Calculated properties

C solute at the Σ5(310)[001] STGB in fcc Rh, one solute atom per 0.91 nm²; DFT (r2SCAN) (remark: not checked against measurements); ΔE_seg,FS of an interstitial solute from bulk Rh, no solute repositioning after cleavage (negative if bound): -1.37 eV
gaseous VO(NH2)3, name: triamidooxovanadium; ωB97M-V//ωB97X-D3(BJ) (remark: not checked against measurements; unsure, as CCSD(T) disagrees); VEA: 0.17 eV; adiabatic electron affinity: 1.23 eV; E(neutral) − E(anion) at the anion's equilibrium geometry: 2.08 eV
zinc-blende gallium(III) phosphide, Zn at an interstitial site (Zn_i), charge +2, no free-carrier scattering, 1e20 defects/cm³, 300 K, relaxation-time approximation; PBEsol (partly with r2SCAN force constants) + T-matrix and Boltzmann transport (remark: the same calculation in r2SCAN missed its lab check on dopants that give free carriers; the defect's scattering is probably a little low); vibrational frequency below which modes carry 50% of the phonon heat flux: 1.3 THz; phonon mean free path (MFP) at which cumulative κ reaches 50% of the total: 640 nm
non-crystalline In–Ga–Zn oxide with [In]:[Ga]:[Zn] = 10:1:1, O atom (bonded to 3 In; to 4 In without the defect; 2.29 Å from the defect) at interstitial H (charge +1; as a hydroxyl; nearest metals In at 2.5 Å, In at 2.6 Å, In at 2.7 Å, In at 2.9 Å and In at 3.1 Å); HSE06 on r2SCAN geometries (remark: such values missed their lab check; a learned potential made the glass; includes a lasting rearrangement of the glass); NQCC C_Q for ¹⁷O: -2.92 MHz
the aqueous cleavage of the Si-N bond of SiH3-NHSiH3 (a cluster model of hydrogen-rich nitride or polysilazane) by water, 3 further explicit waters, in pure water, associative path; DLPNO-CCSD(T)/CBS//B3LYP-D4 plus ωB97M-V/SMD solvation (remark: this method missed its lab check; a structure keeps a stray imaginary mode); Gibbs energy of the third transition state relative to the separated reactants (Si-N breaks and Si-O breaks, 25 °C): 96.0 kJ/mol
Mn(O2CH)2⁻(g) → Mn(O2CH)⁻(g) + O2CH(g); ωB97M-V//ωB97X-D3(BJ) (remark: not checked against measurements; a ground state's spin is unsure); ΔE_diss(0 K): 4.45 eV
clean anatase TiO2(101) surface, ordered monolayer of the carboxylic acid C7H6O2 (R-COOH → RCOO* + H*, R = phenyl, H* on a surface anion), 3.45 molecules per nm², 2 per cell; rev-vdW-DF2 (remark: this kind of calculation missed its lab check; such changes were mostly too negative); work function change upon coating (vacuum level shift, no band bending): -1.54 eV
extra Cl atom at the dangling bond of a Si atom bound to three C atoms near the interface of SiO2 on the (0001) and (000-1) faces of 4H-SiC, 0.8 Å into the 4H-SiC from interface 1, the Si face, (0001), of 4H-SiC against SiO2; DFT (r2SCAN) (remark: one site in one model; the site was built around H, so may be tight; a lower structure may be missing; not checked against measurements); passivation reaction energy referenced to Cl2 molecules, with the Fermi level at midgap of 4H-SiC (negative = exothermic): -1.71 eV; passivation reaction energy (negative if exothermic) from HCl, releasing 1/2 H2 (Fermi level at mid-gap of 4H-SiC): -0.74 eV
β-Si3N4(0001) (6.0 NH2/nm², 6.0 NH/nm²), N atom (in C2H10HfN3; bonded to 2 C and Hf; accepting an H bond from N) of the adsorbed product of the step N-Hf(NH2)(NMe2)2* + NH3 → N-Hf(NH2)2(NMe2)* + HNMe2 (earlier: Hf(NMe2)4 binds at N-H and loses NMe2 as HNMe2, then NH3 replaces the grafted group's NMe2 with NH2, releasing HNMe2), coverage 0.67 per nm²; HSE06 ΔSCF on r2SCAN+rVV10 geometries (remark: its lab check passed, but had no case like this; the product may have lower forms); BE(N 1s) relative to E_vac of the surface prior to adsorption (single-line experimental calibration): 401.26 eV; N 1s binding energy shift relative to the substrate peak: 0.83 eV
reaction NH3* + Cl* → NH2* + HCl* on the Ni/Si-terminated NiSi(111) surface; optB88-vdW//rev-vdW-DF2 (remark: the same calculation in rev-vdW-DF2 missed its lab check); E_a relative to separately adsorbed reactants: 1.37 eV
gas-phase reaction Be(NEtMe)2 → Be(NHMe)(NEtMe) + C2H4; transition-state theory on CCSD(T)//PBE0-D3(BJ) (remark: not checked against measurements); log10(k∞/s⁻¹) at 200 °C: -19.0; log10(k∞/s⁻¹) at 300 °C: -13.2; log10(k∞/s⁻¹) at 400 °C: -9.2
neutral Ni atom interacting with a neutral Os atom in vacuum, lowest electronic state found, spin-unrestricted; scalar-relativistic MP2 (remark: less sure, as one determinant describes the pair poorly; unlike r2SCAN's); N_α − N_β at R = 1.6 Å: 2; N_α − N_β at R = 1.8 Å: 2; N_α − N_β at R = 2 Å: 6